First-principles data

- Ta-Mn-Fe compound Ta₅Mn₄Fe (P4/mmm), (110) surface, 4.3 Å thick film: HISS (remark: doubtful) near-EF spin polarization -25.38 %
- Ti2MnTe6, As substituting for Te (next to 2 Mn and 1 Ti) in a sheet, 1 in 18: HSE06 (remark: doubtful) near-EF spin polarization 38.83 %, total spin moment per cell 9.777 Bohr magnetons
- perovskite SrFeO₃, Zn at the Fe position, on 1 of 8 sublattice sites: r²SCAN (remark: doubtful) near-EF spin polarization 8.78 %
- Eu-Hg-Pb compound EuHgPb (P6₃mc), (101̄0) surface, 4.3 Å thick film: HSEsol near-EF spin polarization 21.60 %, largest on-site spin moment 7.056 Bohr magnetons
- CoNi2Al2, (10-11) film, about 9 Å thick (on the ordered crystal's own axes), with In for the outermost Al: PBEsol (remark: doubtful) near-EF spin polarization -7.84 %, largest on-site spin moment 0.160 Bohr magnetons
- CoAuAgSn2 (P3m1), (11-20) surface, 4.3 Å film: HSE06 (remark: doubtful) near-EF spin polarization 5.40 %
- yttrium cobalt nickel silicide Y₂CoNi₃Si₄ (P4̄m2): optPBE-vdW near-EF spin polarization 0.60 %, largest on-site spin moment 0.408 Bohr magnetons
- ruthenium iodide RuI₃ (P6₃/mcm), Mn at the Ru position, on 1 of 6 sublattice sites: r²SCAN near-EF spin polarization 37.52 %, total spin moment per cell 1.115 Bohr magnetons, largest on-site spin moment 4.244 Bohr magnetons
- CdI2-type ZrTe₂, Mo at the Zr position, on 1 of 9 sublattice sites: rVV10 near-EF spin polarization 10.55 %
- Ac4CoCl5 (C2/m), neutral Ac interstitial, 30-atom cell: MVS near-EF spin polarization 14.07 %, largest on-site spin moment 0.584 Bohr magnetons
- calcium ruthenium oxide Ca₄RuO₆ (R3̄c): optB88-vdW near-EF spin polarization -77.46 %, largest on-site spin moment 1.278 Bohr magnetons
- strontium titanium ruthenium oxide Sr₂TiRuO₆ (Fm3̄m): PBEsol near-EF spin polarization -47.08 %, largest on-site spin moment 1.143 Bohr magnetons
- lanthanum copper bismuth oxide La₃Cu₂BiO₈ (P4mm), Cr at the Cu position (site 1 of 2), on 1 of 4 sublattice sites: r²SCAN near-EF spin polarization 11.11 %, total spin moment per cell 4.271 Bohr magnetons, largest on-site spin moment 2.647 Bohr magnetons
- hafnium cobalt nitride Hf₂CoN₂ (I4/mmm), (001) surface, 5.8 Å thick film: r²SCAN (remark: doubtful) near-EF spin polarization 86.73 %
- magnesium neodymium silicide Mg₂NdSi₂ (P4/mmm): r²SCAN near-EF spin polarization 64.71 %, largest on-site spin moment 2.978 Bohr magnetons
- hafnium zirconium vanadium selenide HfZrVSe₆ (R3): r2SCAN+D3(BJ) near-EF spin polarization 70.90 %, largest on-site spin moment 1.493 Bohr magnetons
- Sc-V-Al compound ScV₄Al₈ (I4/mmm), neutral Sc antisite on the vanadium site, simulation box of 26 atoms: r2SCAN+rVV10 (remark: doubtful) near-EF spin polarization -6.67 %, total spin moment per cell 2.679 Bohr magnetons, largest on-site spin moment 1.725 Bohr magnetons
- Mn-Ni compound MnNi₂, (001) surface slab, t_film ≈ 11 Å, surface ∥ parent {100}_cubic, outermost Mn → Co: BEEF-vdW near-EF spin polarization -61.29 %, largest on-site spin moment 3.330 Bohr magnetons
- cerium platinum boride CePt₃B (Pm3̄m): v2-sregTM near-EF spin polarization 49.91 %, largest on-site spin moment 0.741 Bohr magnetons
- Ni-Cu-Al compound NiCu₃Al (R3m): PBEsol (remark: doubtful) near-EF spin polarization -6.92 %
- Heusler DyPd₂In, (110) surface, 4.7 Å thick film: PBEsol near-EF spin polarization -83.18 %, largest on-site spin moment 4.510 Bohr magnetons
- Dy-Al compound DyAl₃, (111) surface slab, ~7 Å thick, outermost Dy replaced by La: LDA (remark: doubtful) near-EF spin polarization -53.80 %
- DyPdBi (F-43m), Ag substituting for Pd, 1 in 8: PBEsol near-EF spin polarization -90.56 %
- copper cobalt antimonide Cu₉Co₂Sb (P3̄m1): TM (remark: not the ground state) near-EF spin polarization -34.52 %, largest on-site spin moment 1.750 Bohr magnetons
- Ta-Co-Au compound Ta₂Co₃Au₂ (R3̄m), neutral Co self-interstitial, simulation box of 28 atoms: r2SCAN+rVV10 near-EF spin polarization -14.54 %, total spin moment per cell 9.831 Bohr magnetons, largest on-site spin moment 1.617 Bohr magnetons
- MnNi4Ge (C2/m), (100) surface, 3.7 Å film: HSE06 near-EF spin polarization -21.14 %, largest on-site spin moment 3.952 Bohr magnetons
- zirconium cobalt phosphide Zr₂Co₁₂P₇ (P6̄): BEEF-vdW (remark: doubtful: the average over energy may be far from the value at the Fermi level itself, and can even change the other way) near-EF spin polarization -16.61 %
- molybdenum vanadium tin sulfide MoVSn₂S₈ (P3m1), Br at the S position (site 2 of 8), on 1 of 32 sublattice sites: rVV10 (remark: doubtful: the average over energy may be far from the value at the Fermi level itself, and can even change the other way) near-EF spin polarization -7.76 %
- sodium manganese titanium sulfide Na₂MnTiS₄ (P2/m), Fe at the Mn position, on 1 of 4 sublattice sites: PBEsol (remark: doubtful) near-EF spin polarization 20.93 %, total spin moment per cell 1.036 Bohr magnetons
- hafnium manganese oxide Hf₂MnO₃ (P6̄2c): PBEsol (remark: doubtful) near-EF spin polarization 55.09 %
- Co-Pd-Ni compound Co₂PdNi (P3m1), Cu at the Pd position (next to 3 Co and 9 Pd), doped with 12.5% copper: OFR2 near-EF spin polarization -62.74 %, total spin moment per cell 35.23 Bohr magnetons, largest on-site spin moment 1.899 Bohr magnetons
- Ta-Mo-Ir-Co compound TaMoIr₂Co₄ (Amm2), neutral Ir vacancy, simulation box of 32 atoms: PBEsol (remark: doubtful: the cells may be in different spin or electronic states, so their differences needn't come from the stated change) near-EF spin polarization -3.66 %, total spin moment per cell 1.974 Bohr magnetons